{"compound": "Cl interstitial in 1:3:2 (In:Ga:Zn) amorphous In-Ga-Zn oxide", "system": "average over sites", "method": "DD-PBE0", "remark": "a learned potential made the glass; not checked against measurements; a lower hop is often missed; one hop doesn't show how mobile it is", "minimum Cl jump barrier, charge state -1 [eV]": 1.35}
{"compound": "interstitial oxygen in amorphous In₂O₃", "system": "mean over 8 sites with 4 In around the defect's anion", "method": "HSE06 hybrid DFT", "remark": "a learned potential made the glass; not checked against measurements; it may sooner change its charge at most sites; a lower hop is often missed", "lowest single-hop barrier (charge -2, the spare oxide ion moves on) [eV]": 0.98}
{"compound": "interstitial molecular N₂ in amorphous In-Ga-Zn-O with In:Ga:Zn of 2:3:1", "system": "mean over sites next to voids", "method": "HSE06 (relaxed in HSE06)", "remark": "a learned potential made the glass; not checked against measurements; a lower hop is often missed; one hop doesn't show how mobile it is", "smallest site-to-site hopping barrier of N₂ (one hop, charge 0) [eV]": 2.12}
{"compound": "interstitial F in amorphous In-Ga-Zn oxide (In:Ga:Zn = 2:2:1)", "system": "mean over 4 sites with 2 In + 1 Zn around the defect's anion", "method": "HSE06 hybrid DFT", "remark": "a learned potential made the glass; not checked against measurements; a lower hop is often missed; one hop doesn't show how mobile it is", "minimum F jump barrier, charge state -1 [eV]": 1.27}
{"compound": "V_O+H complex in a-InAlO with In:Al = 2:1", "system": "average over sites", "method": "HSE06 (relaxed in HSE06)", "remark": "a learned potential made the glass; not checked against measurements", "E_a,min of the single hop from H on metal to hydroxyl, q = +1 [eV]": 1.10}
{"compound": "interstitial O in amorphous In-Ga oxide (In:Ga = 1:5)", "system": "mean over sites", "method": "HISS", "remark": "a learned potential made the glass; not checked against measurements; it may sooner change its charge at most sites; a lower hop is often missed", "lowest single-hop barrier (charge 0, the O-O bond passes to another pair of O) [eV]": 1.77}
{"compound": "an O vacancy in amorphous In-Sc oxide (In:Sc = 5:1)", "system": "mean over sites", "method": "HSE06 hybrid DFT", "remark": "a learned potential made the glass; not checked against measurements", "minimum single-hop barrier for vacancy migration, q = +2 [eV]": 0.62}
{"compound": "interstitial H in non-crystalline In-Sn oxide of metal ratio In:Sn = 9:1", "system": "average over sites", "method": "HSE06 hybrid DFT", "remark": "a learned potential made the glass; not checked against measurements", "minimum activation energy for a single proton jump to another O, charge state +1 [eV]": 0.60}